Crystal	Space group	Method	Density of states within about 0.4 eV of the Fermi level [states/eV per atom]
TaNb5N6	P-6m2	r²SCAN	0.111